Within r2SCAN molecular dynamics, the recoil ejection of Cl from the surface of rearranged form of amorphous SiO2 with free OH, then modified (added HCl: 0.7 per nm²) (kick along the outward normal to the Cl atom, which has 1 Cl-Si bond to the surface and lies 0.33 Å below the highest atom, 1.45 nm² cell at 0 K, one trajectory after a recoil of 6.906 eV) (remark: a learned potential made the glass) is found to have a force pulling the Cl back (at 8.74 fs) of 2.58 eV/Å, a force pulling the Cl back (at 17.74 fs) of 2.97 eV/Å, a force pulling the Cl back (at 29.74 fs) of 2.69 eV/Å, a force pulling the Cl back (at 41.74 fs) of 2.24 eV/Å, a force pulling the Cl back (at 59.74 fs) of 1.03 eV/Å and a force pulling the Cl back (at 80.74 fs) of 0.54 eV/Å. Within r2SCAN molecular dynamics, the recoil ejection of Cl from the surface of amorphous HfO2 surface with 6.7 nm⁻² OH, modified by OH→Cl replacement at 5.0 nm⁻² (kick along the outward normal to the Cl atom, which has 3 Cl-Hf bonds to the surface and lies 2.01 Å below the highest atom, 1.19 nm² cell at 0 K, one trajectory after a recoil of 7.69 eV) (remark: the fragment may still share charge with the slab where its flight was stopped; a learned potential made the glass) is found to have a force pulling the Cl back (at 8.38 fs) of 2.20 eV/Å, a force pulling the Cl back (at 17.32 fs) of 2.48 eV/Å, a force pulling the Cl back (at 26.32 fs) of 2.14 eV/Å, a force pulling the Cl back (at 36.82 fs) of 1.58 eV/Å, a force pulling the Cl back (at 48.82 fs) of 1.10 eV/Å and a force pulling the Cl back (at 62.32 fs) of 0.80 eV/Å. Within r2SCAN molecular dynamics, the recoil ejection of Cl from the surface of (100) germanium substrate, originally bare with buckled dimers in a p(2×2) pattern, that has taken up 4.7 × 10¹⁴ Cl atoms cm⁻² (kick along the outward normal to the Cl atom, which has 1 Cl-Ge bond to the surface and is outermost, 1.28 nm² cell at 0 K, one trajectory after a recoil of 4.054 eV) is found to have a force pulling the Cl back (at 13.15 fs) of 2.38 eV/Å, a force pulling the Cl back (at 25.11 fs) of 2.03 eV/Å, a force pulling the Cl back (at 43.21 fs) of 1.45 eV/Å, a force pulling the Cl back (at 67.1 fs) of 0.64 eV/Å and a force pulling the Cl back (at 93.89 fs) of 0.28 eV/Å.